Calculated properties

Task: estimate the HSE06 hybrid DFT result for EuBS3O12 (C2/c).
Answer: calculated band gap 2.74 eV

Task: estimate the r2SCAN meta-GGA result for TlPd5Se (P4/mmm).
Answer: states at Fermi level with spin-orbit coupling 0.46 per eV per atom

Q: What does HSE06 hybrid DFT give for ScZrMoO6 (P42nm)?
A: The calculated least direct gap is 2.07 eV.

Q: What does r²SCAN+U give for IrCuCa2O6 (C2/m)?
A: The sizes of spin moments (with spin-orbit coupling, Cu) is 0.67 μB and the sizes of spin moments (with spin-orbit coupling, Ir) is 1.03 μB.

Task: estimate the r2SCAN meta-GGA result for LaYCo2Si2 (P4mm).
Answer: electrons per atom (filled shells, La 5d) 2.4, band centre from the Fermi level (filled shells, La 5d) -2.13 eV, electrons per atom (filled shells, La 4f) 0.2, band centre from the Fermi level (filled shells, La 4f) -1.74 eV, electrons per atom (filled shells, Y 4d) 2.2 and band centre from the Fermi level (filled shells, Y 4d) -2.31 eV

Q: What does r2SCAN meta-GGA give for Ru2MgSrO8 (P-3m1)?
A: The shear modulus is 18.1 GPa, the Young's modulus is 49.2 GPa, the Poisson ratio is 0.36, the density is 3.87 g/cm³, the hydrostatic bulk modulus is 59.2 GPa and the universal anisotropy index is 0.92.

Q: What does r2SCAN meta-GGA give for Sc2S (P63/mmc)?
A: The unscreened plasma energy of free electrons is 2.31 eV, the lowest plasmon is 16.61 eV, the sunlight absorbed by an opaque piece is 60 %, the daylight through a 10 nm film is 43 %, the width of hyperbolic range is 0.00 eV and the mean interband ε2 from 800 to 2500 nm is 15.

Task: estimate the r2SCAN meta-GGA result for YPd3 (P63/mmc).
Answer: mean Bader charge (Y) 1.75 e and mean Bader charge (Pd) -0.58 e

Task: estimate the r2SCAN meta-GGA result for Pd2IrHf (P4/mmm).
Answer: formation energy -0.79 eV/atom

Q: What does r²SCAN+rVV10 give for C9H6OS (Pc)?
A: The hole mass (at 3° from the normal to the bc plane) is 2.7 m_e, the hole mass (at 3° from c) is 8.0 m_e and the hole mass (along b) is 8.4 m_e.

Q: What does r²SCAN+rVV10 give for C10H12O14Y2 (P-1)?
A: The electron density of states mass is 24 m_e, the effective density of conduction states at 300 K is 3e+21 per cm³, the distance to the next conduction band is 1.15 eV, the hole mass is 5.5 m_e, the hole density of states mass is 5.9 m_e and the effective density of valence states at 300 K is 3.6e+20 per cm³.

Q: What does r2SCAN meta-GGA give for RbAgAc2F8 (Pmmm)?
A: The electrons per atom (filled shells, Rb 4p) is 5.9, the band centre from the valence band top (filled shells, Rb 4p) is -8.19 eV, the electrons per atom (filled shells, Ag 4d) is 10, the band centre from the valence band top (filled shells, Ag 4d) is -0.32 eV, the electrons per atom (filled shells, Ac 6d) is 0.8 and the band centre from the valence band top (filled shells, Ac 6d) is -3.64 eV.

Q: What does r2SCAN meta-GGA give for LaNiPdGa2 (P4/nmm)?
A: The unscreened plasma energy of free electrons is 4.31 eV, the least unscreened plasma energy over polarisations is 2.98 eV, the lowest plasmon is 13.04 eV, the plasmonic quality −ε1/ε2 at 633 nm is 0.54, the sunlight absorbed by an opaque piece is 36 % and the daylight through a 10 nm film is 34 %.

Q: What does r2SCAN meta-GGA give for Sn2GaMg3 (Cmmm)?
A: The absorption of a small sphere in water (400 to 700 nm) is 6.5 μm²/μm³ and the absorption of a small sphere in water (700 to 1350 nm) is 3.0 μm²/μm³.

Task: estimate the r²SCAN+U result for CaLaFeO4 (I4mm).
Answer: distance to the next valence band of its spin 0.30 eV

Q: What does r²SCAN+U give for Rb2CuC2O6 (C2/m)?
A: The formation energy is -1.67 eV/atom.

Task: estimate the r2SCAN meta-GGA result for HfIrAuZn (I-4m2).
Answer: formation energy -0.56 eV/atom

Q: What does r²SCAN+rVV10 give for Np2AuSb4 (P-4m2)?
A: The states at Fermi level with spin-orbit coupling is 0.61 per eV per atom.

Task: estimate the HSE06 hybrid DFT result for Fe2Mg3O5 (P-1).
Answer: calculated band gap 3.02 eV

Task: estimate the r2SCAN meta-GGA result for Mg8Ca3Sr (R3m) (remark: metallic, and in good metals electrons carry most of the heat).
Answer: bulk over shear modulus 1.45, longitudinal sound speed 5.51 km/s, transverse sound speed 3.30 km/s, mean sound speed 3.65 km/s, Debye temperature 353 K and minimum lattice thermal conductivity 0.71 W/(m K)

Q: What does r2SCAN meta-GGA give for Zn2Rh3Ca (P6/mmm)?
A: The formation energy is -0.39 eV/atom.

Task: estimate the r2SCAN meta-GGA result for Cu2LaBaGe2 (P-3m1).
Answer: quadrupole coupling size (La) 10.4 MHz, highest NQR line (La) 2.23 MHz, field gradient Vzz (Cu) 6.17 ×10²¹ V/m², field gradient's asymmetry (Cu) 0.00, quadrupole coupling size (Cu) 32.8 MHz and highest NQR line (Cu) 16.4 MHz

Task: estimate the r2SCAN meta-GGA result for PdGaSn3 (C2/m).
Answer: resistivity times mean free path along worst axis 27.6 ×10⁻¹⁶ Ω m²

Task: estimate the r²SCAN+rVV10 result for Hg2KCs3Cl8 (P-3m1).
Answer: calculated band gap 3.57 eV

Task: estimate the r²SCAN+rVV10 result for GdTlK2I6 (C2).
Answer: effective density of valence states at 300 K 2e+20 per cm³, distance to the next valence band of its spin 0.15 eV and distance to the valence top of the other spin 0.03 eV

Q: What does HSE06 hybrid DFT give for C14H10CdN6S2 (P-1)?
A: The calculated least direct gap is 2.88 eV and the calculated band gap with spin-orbit coupling is 2.81 eV.

Task: estimate the r²SCAN+rVV10 result for yttrium thiophosphate (P-1).
Answer: mean Bader basin volume (Y) 14.6 Å³, mean Bader basin volume (P) 9.9 Å³ and mean Bader basin volume (S) 29.2 Å³

Q: What does r²SCAN+U+rVV10 give for Rb2CrI6 (Fm-3m)?
A: The field gradient Vzz (Rb) is 0.00 ×10²¹ V/m², the field gradient Vzz (Cr) is 0.00 ×10²¹ V/m², the field gradient Vzz (I) is 21.8 ×10²¹ V/m², the field gradient's asymmetry (I) is 0.00, the quadrupole coupling size (I) is 363 MHz and the highest NQR line (I) is 109 MHz.

Task: estimate the r2SCAN meta-GGA result for Pt2NiCoLa8 (P2/m).
Answer: electrons per atom (filled shells, Ni 3d) 8.8, band centre from the Fermi level (filled shells, Ni 3d) -2.28 eV, electrons per atom (filled shells, Pt 5d) 8.8 and band centre from the Fermi level (filled shells, Pt 5d) -3.98 eV

Q: What does r2SCAN meta-GGA give for SnNiCoMg (F-43m)?
A: The permittivity at 633 nm (ε1) is 0.68 and the permittivity at 633 nm (ε2) is 15.

Q: What does HSE06 hybrid DFT give for Bi2Sr5Sb2 (Cmce)?
A: The calculated least direct gap is 0.76 eV, the calculated band gap with spin-orbit coupling is 0.15 eV and the calculated least direct gap with spin-orbit coupling is 0.43 eV.

Q: What does r²SCAN+rVV10 give for diselenium dichloride (P21/c)?
A: The hole mass (at 9° from c) is 1.7 m_e, the hole mass (at 9° from the normal to the bc plane) is 6.0 m_e and the hole mass (along b) is 18 m_e.